Calculated properties

| Formula | System | Method | Remark | Net Rh growth per cycle (100 °C) [atoms/nm²] | Net Rh growth per cycle (200 °C) [atoms/nm²] | Net Rh growth per cycle (300 °C) [atoms/nm²] | Net Rh growth per cycle (400 °C) [atoms/nm²] |
|---|---|---|---|---|---|---|---|
| Rh deposition on a Rh(100) substrate by thermal ALD with sequential exposures to Rh(C5H5)(1,3-C4H6) and CH3OH | doses: 10 Pa for 2 s then 100 Pa for 10 s, with 5 s purges | a mean-field microkinetic model on optB88-vdW//rev-vdW-DF2 (worse than guessing on published processes) | this model missed its lab check; the precursor already loosens a ligand as it lands; the model has no sink for the precursor's carbon, so any that stays limits growth; saturation is unsure, as dense layers rebuild the surface; no growth of Rh, with solid C favoured; that may be false, as this functional puts deposition too far uphill | 0.00 | 0.00 | 0.00 | 0.00 |